{"compound": "CoCu₄₉Ge₆", "space_group": "Pmm2", "method": "r²SCAN", "mean atomic volume [Å³/atom]": 11.8}